| Compound | Space group | Method | Electronic DOS in a window of about ±0.4 eV centered on the Fermi energy [states/eV per atom] |
|---|---|---|---|
| monoclinic TiHfS2Se2 | Pm | r²SCAN+D3(BJ) | 0.112 |